Computed values

| crystal | space group | case | theory | remark | result |
|---|---|---|---|---|---|
| H_i in a-Sn-Zn-O (Sn:Zn = 2:1) | - | average over 4 sites with 1 Sn around the site | HSE | a learned potential made the glass; not checked against measurements; in r2SCAN it would probably ionise first at most sites; a larger cell would probably lower r2SCAN's barrier at some sites | min. hopping barrier (single hop), H moving among metals, charge state -1 0.82 eV |
| Pd | No. 225 | Pd-site In impurity at the edge dislocation (b = 1/2⟨110⟩), slip vector 1/2⟨110⟩ on (111), line sense along ⟨112⟩, one defect per 9.5 Å of dislocation length | GGA-PBEsol | - | nearest-neighbor distance of In in the bulk 2.76 Å; q_Löwdin(In), bulk -0.56 e |
| bare Cu(100) | - | Br atom (bonded to 4 Cu of the surface) of reacted HBr (split into Br (on Cu) and H (on Cu)), coverage 0.99 per nm² | r²SCAN ΔSCF on r²SCAN+rVV10 geometries | not checked against measurements; other products may be lower | Br 3d5/2 binding energy shift relative to Br bonded to H in gas-phase HBr (work function of the adsorbate-free surface added) -3.61 eV; Br 3d5/2 BE shift, initial-state part (adsorbate-free surface WF added, reference: Br bonded to H in gas-phase HBr) 0.38 eV; electronic relaxation part of the work-function-corrected bromine 3d5/2 XPS shift vs. Br attached to H in HBr vapour (Φ of the adsorbate-free surface added) -3.99 eV |
| β-Ga2O3 | - | Ti(Ga)-Zn(Ga) associate, most stable configuration of each charge state | DD-r²SCAN | not checked against measurements | defect relaxation volume for q = 0 4.8 Å^3; biaxial strain coefficient of the formation energy, (001) plane, tensile strain positive, charge state q = 0 -84 meV/%; ∂E_form/∂ε for [100] uniaxial loading with free lateral relaxation, tensile strain positive, charge 0 -18 meV/% |
| GaN | - | B(Ga)-Mn(Ga) associate, charge +1, C1 symmetry, local vibrational mode: the 6th highest of 10, mostly of atoms other than the defect's B, in a phonon gap | r²SCAN | - | largest single-atom fractional contribution to the kinetic energy of the mode among 3 nearby nitrogen atoms 0.20; mode kinetic energy fraction on the 2nd-largest contributor of 3 nearby N atoms 0.12; mode kinetic energy fraction on N at 1.65 Å from the defect B atom (higher value of 2 such neighbors) 0.12; modal KE fraction (nearby N, 3rd highest value of 3) 0.11; fraction of the mode's kinetic energy on an N atom 1.65 Å from the defect's B (smaller fraction of 2 such atoms) 0.07; mode kinetic energy fraction on N at 1.67 Å from the defect B atom (higher value of 2 such neighbors) 0.07 |
| baddeleyite-type HfO2 | - | Al(Hf)-Cu(i) associate, most stable configuration of each charge state | DD-r²SCAN | not checked against measurements | defect relaxation volume for q = 0 1.1 Å^3; biaxial strain coefficient of the formation energy, (001) plane, tensile strain positive, charge state q = 0 92 meV/%; ∂E_form/∂ε for [100] uniaxial loading with free lateral relaxation, tensile strain positive, charge 0 14 meV/% |
| amorphous gallium zinc oxide with an atomic Ga:Zn ratio of 2:1 | - | O atom (neighbours Ga at 1.93 Å (which has 4 O), Ga at 2.01 Å (4 O), Zn at 2.10 Å (4 O), Zn at 2.12 Å (4 O); 2.54 Å from the defect) at an O vacancy (charge +2; the missing O was bonded to 2 Ga and 1 Zn; nearest metals Ga at 2.0 Å, Ga at 2.4 Å, Zn at 2.9 Å, Ga at 3.0 Å and Zn at 3.7 Å), smeared by 1 eV, energy axis anchored to the peak position measured for ZnO | r²SCAN with a full core hole | not checked against measurements; a learned potential made the glass; includes a lasting rearrangement of the glass | O K-edge absorption intensity at the top of peak 1 of 3 (as a cross section) 1.93 Mb; X-ray absorption cross-section σ at the 2nd of 3 O K-edge peaks 0.75 Mb; σ_abs at the 3rd of 3 O K-edge peaks 0.48 Mb |
| reaction Si3H8* → SiH3SiHSiH3* + H* on Si-terminated PtSi(011) (axes b < a < c) precovered with 3.8 CH2CHCH2 per nm² | - | supercell area of 1.58 nm² | RPBE//rev-vdW-DF2 | the reactant is unbound in this method, so this means little | reaction barrier measured from the adsorbed reactant 2.10 eV |
| H_i in amorphous InGaZnO4 generated with a cooling rate of 270 K/ps | - | N = 168 atoms, sample 6 | DD-PBE0 + transition-state theory with r²SCAN prefactors | a learned potential made the glass; the activation energy is too high, to judge by measurements | log10 of the effective defect diffusivity in cm²/s at 100 °C, Fermi level at the conduction band minimum, including trapping at charge -1 -19.7 |
| the aqueous oxidation of the Si-Si bond of SiF3-Si(SiH3)2GeH3 (a cluster model of SiGe) by H2O2 | - | 3 further explicit waters, etchant at 1 mol/L, multistep oxidation | LC-ωPBE-D3(BJ)/SMD//B3LYP-D4 | this method missed its lab check; the change with temperature is unreliable | log10 of the Eyring rate constant per bond (s⁻¹) at 80 °C and 1 M etchant 0.0 |
| a-In–Ga–Zn–O with cation ratio In:Ga:Zn = 3:2:1 | - | Zn atom (bonded to 4 O; 3.78 Å from the defect) at an O vacancy (charge +2; the missing O was bonded to 2 In and 1 Ga; nearest metals Ga at 2.3 Å, In at 2.5 Å, In at 2.6 Å, Zn at 2.9 Å and In at 3.1 Å) | HSE06 on r²SCAN geometries | such values missed their lab check; a learned potential made the glass; the sign means little, as η is near 1 | ⁶⁷Zn quadrupole coupling constant (C_Q) -21.1 MHz |
| gaseous MoMeCl5 | - | name: pentachloro(methyl)molybdenum | G0W0@ωB97X-D3(BJ)//ωB97X-D3(BJ) | not checked against measurements | binding energy of the occupied level numbered 1 from the HOMO, degenerate sets counted once 10.1 eV; binding energy of the occupied level numbered 2 from the HOMO, degenerate sets counted once 10.8 eV; binding energy of the occupied level numbered 3 from the HOMO, degenerate sets counted once 10.9 eV; binding energy of the occupied level numbered 4 from the HOMO, degenerate sets counted once 11.2 eV; binding energy of the occupied level numbered 5 from the HOMO, degenerate sets counted once 11.6 eV; binding energy of the occupied level numbered 6 from the HOMO, degenerate sets counted once 12.7 eV |
| clean monoclinic ZrO2(-111) | - | reaction SiCl3* → SiCl2* + Cl* (further dissociation; following Si2Cl6 → SiCl3* + SiCl3*; the grafted Si is bonded to one O of the surface; SiCl3 = trichlorosilyl), 1.33 nm² supercell | HSE06-D3(BJ)//r²SCAN+rVV10 | not checked against measurements | ΔrE -0.25 eV; ΔEr (product at best site found) -0.46 eV |
| reactant complex of the gas-phase abstraction W((CH3)3CN)2(N(CH3)2)2 + CH3 → W((CH3)3CN)2(CH3NCH2)(N(CH3)2) + CH4 | - | multiplicity = 2 | r²SCAN-D4//ωB97X-D3(BJ) | not checked against measurements | ΔH_298 with respect to the isolated reactants -8.3 kJ mol⁻¹ |
| InAl3As4 | P-43m | Gd on In's site, an ordered alloy | DD-RSH-CAM | - | only thermodynamically stable charge state 0.00 e |
| Zn2SnO4 (P4122) with Zr on 12.5% of the Sn sites (1.5×10²¹ cm⁻³) | - | periodic array of neutral dopants, at the undoped r2SCAN lattice, no spin-orbit coupling | TASK on r²SCAN geometries | not checked against measurements | folding-corrected conduction band slope dE/dk relative to the undoped band's, at the energy one electron per dopant would fill up to 1; unfolded CB spectral weight at EF assuming 1 e⁻ per dopant 93 %; Zr contribution to the conduction band at the energy reached by filling it with one electron per dopant 1.0 %; fraction of the conduction band on the replaced host atom prior to doping, at the filling level for one electron per dopant 3.1 % |
| a shorted capacitor of wurtzite Al0.86Sc0.14N (0001) between Al(111) electrodes | - | 8 cation planes thick, ordered alloy with zigzag chains of the rarer cation, fcc Al strained to fit the film, abrupt single-domain model | LDA on r²SCAN+rVV10 geometries | not checked against measurements; an electrode reconstructed | internal electric field along the film normal (positive along the polarization) 1.2 MV/cm |
| interstitial H in amorphous In-W-Zn-O with an In:W:Zn atomic ratio of 3:1:2 | - | charge state +1, hydroxyl group, O–In bonds 2.21 and 2.25 Å, O–W bond 2.23 Å, nearest H···O contact 2.29 Å | r²SCAN | a learned potential made the glass; this method's wavenumbers just missed their lab check | harmonic ν(O-H) 3707 1/cm; O–H bond length 0.967 Å; Bader charge of the hydrogen atom 0.59 e |
| Ni | - | Zn(Ni)-V(Ni) associate, in the lowest-lying minimum on its diffusion path | GGA-PBEsol | the same calculation in RPBE missed its lab check | minimum principal component of the elastic dipole tensor (positive = expansive) -3.3 eV; second-largest principal component of the elastic dipole tensor (positive if the defect expands the lattice) -2.5 eV; largest principal value of the elastic dipole tensor (positive for lattice expansion) -1.9 eV |
| CH2C(O)O* → CHC(O)O* + H* on Pt(111) | - | - | harmonic transition-state theory on rev-vdW-DF2 | this method missed its lab check on barriers | log10(k1/s⁻¹), forward step, T = 200 °C 8.1; log10(k1/s⁻¹), forward step, T = 300 °C 9.0; log10(k1/s⁻¹), forward step, T = 400 °C 9.7; 300 °C reverse rate constant per site at unit coverages, log10(k/s⁻¹) 7.0 |
| Si2Cl6 adsorbed on Si-terminated TaSi2(10-12) precovered with 6.5 CH3 per nm² | - | 1.53 nm² cell | rev-vdW-DF2 | this method missed its lab check on clean surfaces; the surface itself rearranges | adsorbate binding energy (negative = attractive) -0.47 eV; weakening of adsorption relative to the clean surface (positive if weaker) 0.05 eV |
| the reaction (CH3)3CNH2* → CH3C(CH2)(CH3)NH2* + H* on Rh(111) precovered with 1.3 hfac per nm² | - | 1.57 nm² cell, hfac: hexafluoroacetylacetonate | harmonic transition-state theory on rev-vdW-DF2 | this method missed its lab check on clean surfaces' barriers; any barrier to entering the layer is left out; may be too fast, as any rise to the separated fragments isn't counted | log10(reaction probability per collision from the gas) at 300 °C, site blocking by the layer ignored 0.0 |
| α-MoO3(010) (initially bare) at a coverage of 10.8 HBr/nm² | - | reaction HBr(g) → HBr(surface, split or whole), 1.29 nm² supercell | HSE06//r²SCAN+rVV10 | not checked against measurements; a rebuilt layer, which a real surface needn't reach; the slab may be too thin | avg. reaction energy, zero to current coverage -0.20 eV; mean energy of reaction for raising the coverage from 7.0 per nm² to this value -0.05 eV |
| single Au adatom on 3%-biaxially-tensile-strained graphene | - | - | r²SCAN+rVV10 | - | nearest-neighbor C distance at the lowest-energy site 2.29 Å; vertical distance above the outermost atom of the clean surface, at the minimum-energy site 2.40 Å; Bader charge at the lowest-energy site -0.06 e; magnitude of the Hirshfeld atomic spin population N↑ − N↓ of the adatom at the minimum-energy site 0.76 μB |